According to DFT (PBE), the (11-20) surface of Mg2SSe (P3m1) (6.2 Å film) has a CBM depth below vacuum of 3.18 eV.

At the HSE06 hybrid DFT level, the (11-20) facet of trigonal CsRbTiF6 (P3m1, trigonal) (thickness t = 9.1 Å) shows a CBM depth below vacuum of 3.00 eV.

At the HSE06 hybrid DFT level, a (11-20) slab of GaSb (ca. 8 Å thick) shows a CBM depth below vacuum of 3.65 eV.

At the PBE0@PBE level, the (010) facet of monoclinic GeSi2N4 (P21/m, monoclinic) (thickness t = 4.4 Å) shows a CBM depth below vacuum of 4.56 eV.

At the DFT (PBE) level, the (010) facet of monoclinic HfSnO4 (P21/c, monoclinic) (thickness t = 7.2 Å) shows a CBM depth below vacuum of 5.34 eV.

At the HSEsol level, a (101) film of RbInTe2 (about 8 Å thick, with Cs for the outermost Rb) shows a CBM depth below vacuum of 2.93 eV.

At the DFT (PBE) level, the (010) facet of monoclinic RbAuBr3 (C2/m, monoclinic) (thickness t = 14.9 Å) shows a CBM depth below vacuum of 5.46 eV.

At the optB88-vdW level, a (001) slab of GeO2 (ca. 9 Å thick) shows a CBM depth below vacuum of 6.17 eV.

At the HSE06 hybrid DFT level, the (010) facet of monoclinic Sn2Ge3Se2Te3 (Cm, monoclinic) (thickness t = 8.3 Å) shows a CBM depth below vacuum of 3.78 eV.

According to PBE0@PBE, the (11-20) facet of rhombohedral Sr2NF (R-3m, rhombohedral) (thickness t = 3.8 Å) has a CBM depth below vacuum of 1.24 eV.

Experiment gives GeTe (R3m) an electron affinity of 4.2 eV (2e+20 carriers per cm³, from Al-Al2O3-GeTe junction, tunnelling). At the r2SCAN meta-GGA level, the (100) facet of β-GeTe (thickness t = 12.0 Å) (remark: doubtful: the cells may differ in a second way, such as a distortion that only some of them made, so their differences needn't come from the stated change) shows a CBM depth below vacuum of 3.83 eV.

According to DFT (PBE), the (11-20) facet of trigonal InGa2As3 (P3m1, trigonal) (thickness t = 8.3 Å) has a CBM depth below vacuum of 3.97 eV.

According to rev-vdW-DF2, a sheet of WSSe (P-3m1) (2 layers) has a CBM depth below vacuum of 3.66 eV.

At the HSEsol level, the (10-10) surface of WTeO6 (R-3) (7.3 Å film) shows a CBM depth below vacuum of 6.65 eV.

According to HSE06@PBE, the (100) surface of BiSbSe3 (Pnma) (5.8 Å film) has a CBM depth below vacuum of 4.20 eV.

At the DFT-LDA level, the (110) surface of ScAlN2 (P4/mmm) (19.3 Å film) shows a CBM depth below vacuum of 3.02 eV.

Experiment gives AgCl (Fm-3m) an electron affinity of 3 eV. According to DFT-LDA, the (001) facet of B1 AgCl (thickness t = 5.5 Å) has a CBM depth below vacuum of 4.92 eV.

At the PBEsol+U level, the (10-10) facet of trigonal RbFeMo2O8 (P-3m1, trigonal) (thickness t = 9.7 Å) (remark: doubtful) shows a CBM depth below vacuum of 4.19 eV.

Measurements on the (110) surface of InP (F-43m) find an electron affinity of 4.38 eV (single crystal, (110) face, photoelectric threshold minus gap). At the DFT (PBEsol) level, the (110) facet of InP (thickness t = 8.3 Å) shows a CBM depth below vacuum of 3.98 eV.

At the DFT (PBEsol) level, a freestanding sheet of In2Al3GaSe4S2 (remark: doubtful) shows a CBM depth below vacuum of 3.94 eV.

At the DFT (PBEsol) level, a (110) film of BSb (about 8 Å thick, with N for the outermost Sb) shows a CBM depth below vacuum of 5.44 eV.

At the PBE+rVV10L level, a freestanding sheet of hexagonal WSeTe (P63mc, hexagonal) (2-layer) (remark: doubtful) shows a CBM depth below vacuum of 4.50 eV.

At the HSE03 level, a freestanding sheet of rhombohedral GeSb2S2Te2 (R3m, rhombohedral) (1-layer slab) (remark: doubtful) shows a CBM depth below vacuum of 5.45 eV.

At the DFT (PBEsol) level, the (11-20) facet of rhombohedral In4AlP4As (R3m, rhombohedral) (thickness t = 8.3 Å) shows a CBM depth below vacuum of 4.02 eV.